Calculated properties

- interfacial In in the Cu(111)/Ta-TaN(0001) coincidence interface (Ta-terminated TaN, WC structure type), site of lowest segregation energy, one solute atom per 0.66 nm², near-coincidence match of 4:3 surface cells, in-plane rotation 30°, misfit accommodated by straining TaN -0.6% and -0.6%: r2SCAN meta-GGA (remark: an idealized interface, with no sites tried inside the TaN) minimum In-Cu distance from the solute 2.57 Å, net Bader charge of the In solute 0.40 e, atomic magnetic moment of the In solute, Hirshfeld partitioning 0.00 μB, V_Voronoi of the In solute 12.7 Å³
- Si(100)-(2×1), with one NH2 and one H on each dimer, and every NH2 on the same side of the row, Cl atom (bonded to Si; Cl-Si 2.08 Å) of intact adsorbed SiH2Cl2, coverage 0.85 per nm²: r2SCAN on r2SCAN+rVV10 geometries (remark: at best metastable, as a reacted form is lower) ground-state partial charge on Cl from Bader analysis -0.77 e, Bader charge on Cl in the core-hole state, including the charge of the hole 0.01 e, screening electrons gained by the adsorbate with the core hole (Bader count, which overstates charge transfer) 0.14
- amorphous TiO2 with 4.1 OH per 100 Å² of surface, reaction [C6H6N]* + HfCl4 → Cl* + [C6H6N]HfCl3 at a full inhibitor layer of aniline (bound by aniline + OH* → C6H6N* + H2O; 2.7 per nm²), less one molecule per cell,, 1.46 nm² surface unit cell: r2SCAN+rVV10 (remark: not checked against measurements; in the adsorbed product the ligand only bridges to the surface; one patch of a glass that a learned potential made) reaction energy with the products still adsorbed, referenced to the separated reactants -1.34 eV
- the transition state of the gas-phase oxidative addition Ir(MeCp) + H2O → IrH(MeCp)(OH), singlet path: ωB97X-D3(BJ) magnitude of the imaginary vibrational frequency 1148 cm⁻¹, Hirshfeld fragment charge (first reactant) 0.01 e
- the gas-phase dissociative electron attachment e⁻ + CF3I → CF3⁻ + I: B2GP-PLYP-D3(BJ)//ωB97X-D3(BJ) (remark: not checked against measurements) 0 K thermochemical threshold energy 0.51 eV
- gas-phase dissociative ionization e⁻ + SiH2(NHMe2) → SiH(NHMe2) + H⁺ + 2 e⁻: r2SCAN-D4//ωB97X-D3(BJ) (remark: not checked against measurements) 0 K thermochemical threshold energy 16.80 eV
- Ge (#227), decohesion at a (111) layer of interstitial hydrogen atoms, H areal density 3.58 nm⁻², i.e. 1 per 2 in-plane primitive cells, uncharged cell, interlayer spacing 2.46 Å at the cut: r2SCAN meta-GGA (remark: not checked against measurements) rigid ΔW_sep per H atom (doped minus pure crystal) -2.04 eV, ideal cleavage strength (rigid separation) 9.28 GPa, relative change in maximum cleavage stress compared with the pristine crystal -45.1 %
- oxygen vacancy in amorphous In–Ga–Zn–O (In:Ga:Zn = 3:1:2), N = 168 atoms, sample 5: HSE06 + transition-state theory with r2SCAN prefactors (remark: a learned potential made the glass; not checked against measurements; the highest saddle's energy is only estimated) log₁₀ Dq (cm² s⁻¹), q = +2, at 100 °C -15.2, log₁₀ Dq (cm² s⁻¹), q = +2, at 200 °C -12.2, log₁₀ Dq (cm² s⁻¹), q = +2, at 300 °C -10.4, log₁₀ Dq (cm² s⁻¹), q = +2, at 400 °C -9.1
- Si–N bond cleavage by aqueous OH⁻ in the silicon nitride cluster model Si(NH2)2(OH)-NH2, 3 additional explicit H₂O, etchant at 1 mol L⁻¹, associative reaction path: ωB97M-V/C-PCM//B3LYP-D4 (remark: this method missed its lab check) Gibbs free energy of the product complex relative to the separated reactants at 25 °C -40.4 kJ/mol
- N_O in amorphous In-Ga-Zn-O (In:Ga:Zn = 4:2:3), in place of an O atom that was bonded to Ga at 1.89 and 1.92 Å and In at 2.29 and 2.30 Å, Fermi level at the bottom of the conduction band, with 1/2 N2 and 1/2 O2 as references: HISS (remark: a learned potential made the glass; not checked against measurements, and a related check on crystals missed; a single hole may be bound too weakly; one site in one model) defect formation energy, q = 0 4.65 eV
- reaction Ti(CH3CH(CH3)O)3(CH3C(CH3)O)* → Ti(CH3CH(CH3)O)3* + CH3C(CH3)O* on Si-terminated C54-TiSi2(111): r2SCAN+rVV10//rev-vdW-DF2 (remark: the same calculation in rev-vdW-DF2 missed its lab check) intrinsic activation energy of the surface step, from the adsorbed reactant 0.80 eV
- β-Si3N4(0001) precovered with 6.0 F nm⁻² and 6.0 NH nm⁻², with a further 4.0 HF nm⁻² adsorbed, surface unit cell of 1.50 nm²: r2SCAN+rVV10 (remark: a rebuilt layer, which a real surface needn't reach) vacuum level offset between the modified and unmodified surfaces (modified minus unmodified), referenced to the bulk-like region of the slab 0.19 eV